Computed values

| Crystal | Symmetry | System | Functional | Remark | Result |
|---|---|---|---|---|---|
| Fe$_3$Co$_3$Ga$_2$C | P4mm | (001) biaxial strain, ε = +0.5% | PET-OMat-S (machine-learned potential) | - | energy relative to the unstrained cell 0.416 meV/atom; mean in-plane stress, positive in tension 1.183 GPa |
| ordered SrHf$_{0.5}$Ti$_{0.5}$O$_3$ | P4/mmm | ε_[100] = -1%, uniaxial | DFT (PBEsol) | - | energy relative to the unstrained cell 1.128 meV/atom; uniaxial stress, positive in tension -2.661 GPa |
| ordered PbS$_{0.8}$Se$_{0.2}$ | C2/m | +3% biaxial strain parallel to (001), zero out-of-plane strain | DFT (PBE) | - | energy relative to the unstrained cell 17.45 meV/atom; mean in-plane stress, positive in tension 3.239 GPa |
| In$_5$AlP$_2$As$_4$ | Pm | (001) biaxial strain, ε = -2.4% | DFT (PBE) | - | energy relative to the unstrained cell 11.99 meV/atom; mean in-plane stress, positive in tension -3.045 GPa |
| ordered Ba$_{0.5}$Ca$_{0.5}$TiO$_3$ | P4/mmm | ε = +2% along [001], all other strain components zero | PET-OMAD-S (machine-learned potential) | - | energy relative to the unstrained cell 4.446 meV/atom; uniaxial stress, positive in tension 5.766 GPa |
| ordered Mg$_2$Ge$_{0.5}$Si$_{0.5}$O$_4$ | P3m1 | ε_[0001] = +1.6%, uniaxial | rigid-ion Morse (force field) | - | energy relative to the unstrained cell 2.414 meV/atom; uniaxial stress, positive in tension 4.395 GPa |
| ordered In$_{0.5}$Ga$_{0.5}$S$_{0.125}$Se$_{0.875}$ | P3m1 | +1.5% biaxial strain parallel to (0001), zero out-of-plane strain | PBE+D3(BJ) | - | energy relative to the unstrained cell 3.159 meV/atom; mean in-plane stress, positive in tension 1.397 GPa |
| HfWCSi | R3m | (0001) biaxial strain, ε = -0.8% | PET-MAD-S 1.6 (machine-learned potential) | - | energy relative to the unstrained cell 1.674 meV/atom; mean in-plane stress, positive in tension -2.370 GPa |
| β-NaS | P63/mmc | -1% uniaxial strain along [0001] | DFT (PBE) | - | energy relative to the unstrained cell 0.491 meV/atom; uniaxial stress, positive in tension -0.416 GPa |
| cubic SrTiO3 | Pm-3m | +1.6% uniaxial strain along [110], other dimensions held | DFT (PBEsol) | - | energy relative to the unstrained cell 3.022 meV/atom; uniaxial stress, positive in tension 5.234 GPa |
| Sn5SiGe6 | P31m | +1.5% shear strain between [1-100] and [11-20] | DFT (PBEsol) | - | energy relative to the unstrained cell 0.696 meV/atom; shear stress 0.550 GPa |
| ordered Ba$_{0.5}$Sr$_{0.5}$TiO$_3$ | P4mm | +1.6% biaxial strain parallel to (001), zero out-of-plane strain | rigid-ion Morse (force field) | doubtful | energy relative to the unstrained cell 6.858 meV/atom; mean in-plane stress, positive in tension 5.301 GPa |
| Fe2PtNi5 | P4/mmm | +1% uniaxial strain along [001], other dimensions held | EAM (force field) | - | energy relative to the unstrained cell 0.713 meV/atom; uniaxial stress, positive in tension 2.015 GPa |
| TiGeSi | F222 | ε_[001] = -3%, uniaxial | PET-OMat-S (machine-learned potential) | - | energy relative to the unstrained cell 14.09 meV/atom; uniaxial stress, positive in tension -10.17 GPa |
| TaMoCo$_2$ | Cmmm | sheared by +1.2% between the [001] and [100] axes | revTPSS | - | energy relative to the unstrained cell 0.175 meV/atom; shear stress 0.350 GPa |
| ordered In$_{0.5}$Ga$_{0.5}$P$_{0.5}$As$_{0.5}$ | P$\bar{4}$m2 | (001) biaxial strain, ε = +1.5% | DFT-LDA | - | energy relative to the unstrained cell 3.379 meV/atom; mean in-plane stress, positive in tension 1.511 GPa |